{"compound": "TlNiO3", "space_group": "R3", "method": "r²SCAN+U", "total magnetic moment per atom [μB per atom]": 0.2}
{"compound": "Li2ZnF4", "space_group": "Cmmm", "method": "rev-vdW-DF2", "total magnetic moment per atom [μB per atom]": 0.0}
{"compound": "NH4Cl phase III", "method": "r²SCAN+D4", "total magnetic moment per atom [μB per atom]": 0.0}
{"compound": "Hg2P2Se6", "space_group": "R-3, no. 148", "method": "HSE06+D3", "total magnetic moment per atom [μB per atom]": 0.0}
{"compound": "RhAs", "space_group": "Pnma, no. 62", "method": "r2SCAN", "total magnetic moment per atom [μB per atom]": 0.0}
{"compound": "Cs2Cd3As3", "space_group": "P4/nmm", "method": "r2SCAN", "total magnetic moment per atom [μB per atom]": 0.0}
{"compound": "ordered LiSn0.5Ge0.5O2", "space_group": "C2, no. 5", "method": "r2SCAN", "total magnetic moment per atom [μB per atom]": 0.0}
{"compound": "LiAlF4", "space_group": "Cccm, no. 66", "method": "r2SCAN", "total magnetic moment per atom [μB per atom]": 0.0}
{"compound": "Mg2Ti2C", "space_group": "P-3m1, no. 164", "method": "r2SCAN", "total magnetic moment per atom [μB per atom]": 0.0}
{"compound": "BaY2F8", "space_group": "C2/m, no. 12", "method": "r2SCAN", "total magnetic moment per atom [μB per atom]": 0.0}
{"compound": "LaCuTe2", "space_group": "P3m1", "method": "r²SCAN+rVV10", "total magnetic moment per atom [μB per atom]": 0.0}
{"compound": "KGaI2Br2", "space_group": "Cc, no. 9", "method": "r²SCAN+rVV10", "total magnetic moment per atom [μB per atom]": 0.0}